Calculated properties

- RbLiPuCl5 (C2/c): r²SCAN+rVV10 distance between the nearest lithium and chlorine atoms 2.35 Å, distance between the nearest plutonium and chlorine atoms 2.71 Å, distance between the nearest rubidium and chlorine atoms 3.19 Å
- SrNi₂Cu (R3m, rhombohedral): DFT (r2SCAN) elastic stiffness C11 183 GPa, elastic stiffness C12 62.1 GPa, elastic stiffness C13 23.5 GPa, elastic stiffness C33 120 GPa, elastic stiffness C44 13.7 GPa, elastic stiffness C14 6.1 GPa
- InSnF₆ (Fm-3m, cubic): DFT (r2SCAN) ε_2^inter(0.5 eV) 0.00, ε_2^inter(0.75 eV) 0.00, ε_2^inter(1 eV) 0.00, ε_2^inter(1.25 eV) 0.00, ε_2^inter(1.5 eV) 0.65, ε_2^inter(2 eV) 1.5
- Y₂MgRh₅B₂ (P4/mbm, tetragonal): DFT (r2SCAN) average interband dielectric loss factor ε″ over the 800–2500 nm band 27
- BaMnGe₂S₆ (C2/c, monoclinic): DFT (r2SCAN) total magnetic moment per atom 0.00 Bohr magnetons per atom
- BaAu₂Te₂S₆ (P-1, triclinic): r²SCAN+rVV10 modulus of elasticity in shear 5.3 GPa, elastic modulus 13.7 GPa, lateral contraction ratio ν 0.28, ρ_calc 4.84 g/cm^3, inverse volume compressibility 6.2 GPa, Ranganathan–Ostoja-Starzewski anisotropy index 9.2
- Zr₅Bi₂ (C2/c, monoclinic): DFT (r2SCAN) unscreened intraband plasma energy 1.65 eV, smallest principal Drude plasma energy ħω_p 1.57 eV, energy of the lowest-lying plasmon 16.45 eV, solar absorptance α_s (opaque) 44 %, visible transmittance T_vis at a film thickness of 10 nm 21 %, width of the photon-energy range with hyperbolic dispersion 0.00 eV
- Y8PtSe4S3 (R-3m): DFT (r2SCAN) ε_2^inter(3 eV) 3.4, ε_2^inter(5 eV) 6.5
- Cr₂SbTe₆ (P-31m, trigonal): r²SCAN+rVV10 Cr spin moment magnitude (with SOC) 3.15 μB, Te spin moment magnitude (with SOC) 0.15 μB
- TaVP₄ (Cm, monoclinic): DFT (r2SCAN) small-sphere absorption in water over the 400–700 nm range 7.0 μm²/μm³, small-sphere absorption in water over the 700–1350 nm range 2.7 μm²/μm³
- NaLiCdTe₂ (P3m1, trigonal): r²SCAN+rVV10 electron DOS effective mass 0.15 m₀, electron effective density of states (Nc) at room temperature 1.5e+18 cm⁻³, E_CB2 − E_CB1 2.32 eV, hole effective mass m_h* 1.2 m₀, hole density-of-states effective mass 2.0 m₀, N_V (300 K) 7.1e+19 cm⁻³
- YRuAl₁₁ (C2/m, monoclinic): DFT (r2SCAN) L* 86, redness (a*) 2, b* 0.00, C* (CIELAB color) 2
- Zr₄NbC₄ (I4/m, tetragonal): DFT (r2SCAN) ρ × λ (worst axis) 16.0 ×10⁻¹⁶ Ω m², spin polarization of the current 4 %
- Zr2Ni2Sb (P4/mbm): DFT (r2SCAN) modulus of elasticity in shear 59.7 GPa, elastic modulus 158 GPa, lateral contraction ratio ν 0.32, ρ_calc 8.16 g/cm^3, inverse volume compressibility 145 GPa, Ranganathan–Ostoja-Starzewski anisotropy index 0.35
- Y₃Ru₂Ge₂ (Pbcm, orthorhombic), Ru-99 Mossbauer data: DFT (r2SCAN) isomer shift (IS) at the Ru site relative to Ru metal -0.18 mm/s, Ru quadrupole coupling constant 1.21 mm/s, Ru-site V_zz 15.6 ×10²¹ V/m², EFG asymmetry parameter η at the Ru site 0.56
- Ca3Zn9In2 (Immm): DFT (r2SCAN) mean atomic volume 19.5 Å³ per atom
- Y₂Pt₃InGa₄ (P-4m2, tetragonal): DFT (r2SCAN) avg. Bader vol. (Y) 16.1 Å^3, avg. Bader vol. (Pt) 25.8 Å^3, avg. Bader vol. (In) 19.7 Å^3, avg. Bader vol. (Ga) 15.4 Å^3
- Ti₂MnCoIr₂Al₂ (P-4m2, tetragonal): DFT (r2SCAN) Ti spin moment magnitude (with SOC) 0.16 μB, Mn spin moment magnitude (with SOC) 3.46 μB, Co spin moment magnitude (with SOC) 1.58 μB, net spin moment with SOC 1.71 μB per formula unit
- potassium auride oxide (Pm-3m, cubic): r²SCAN+rVV10 hydrostatic pressure coefficient of the energy gap -46.4 meV/GPa, calculated volumetric deformation potential of the energy gap 1.09 eV, calculated volume deformation potential of the minimum direct band gap 0.88 eV, inverse volume compressibility 23.5 GPa
- Na₂Mn₂(C₂O₄)(SO₃)₂·2H₂O (C2/c, monoclinic): r²SCAN+U+rVV10 enthalpy of formation -1.54 eV atom⁻¹
- Ag₃ReCl₂F₆ (C2/m, monoclinic): DFT (r2SCAN) Re spin moment magnitude (with SOC) 0.92 μB
- Ag2CdGaF8 (P2/m): DFT (r2SCAN) hole effective mass along [101] 4.2 m₀, hole effective mass along the b axis 6.8 m₀
- Ni₆GaAl₂ (P-3m1, trigonal): DFT (r2SCAN) ε_2^inter(0.5 eV) 68, ε_2^inter(0.75 eV) 36, ε_2^inter(1 eV) 31, ε_2^inter(1.25 eV) 22, ε_2^inter(1.5 eV) 20, ε_2^inter(2 eV) 14
- LiMn₂SnO₆ (P1, triclinic), Sn-119 Mossbauer data: DFT (r2SCAN) Sn Mössbauer isomer shift with respect to CaSnO₃ or SnO₂ 0.29 mm/s, Sn quadrupole splitting -0.65 mm/s, Sn-site V_zz 7.81 ×10²¹ V/m², EFG asymmetry parameter η at the Sn site 0.18